Calculations on Ta₂AgAl₃ (P6₃/mmc) with EAM (force field) (remark: doubtful: it relaxed to a cell whose proportions differ from the given one's by over 8%) yield an elastic constant C44 of 18.82 GPa, a Poisson's ratio ν_H in the Hill approximation of 0.401, a longitudinal wave speed c_L in a polycrystal of 4.262 km s⁻¹, a transverse acoustic velocity v_T in polycrystalline form of 1.732 km s⁻¹ and a Debye temperature from elastic constants of 226.1 K.